Calculated properties

PET-OMAD-S (machine-learned potential) gives SbBN2 (P-4m2) a ΔHf of 0.27 eV atom⁻¹.

MS2 gives ordered Si₀.₅Ge₀.₅O₂ (I4₁md, No. 109) (remark: doubtful: it includes the strain energy of another functional's geometry) a ΔHf of -2.15 eV atom⁻¹.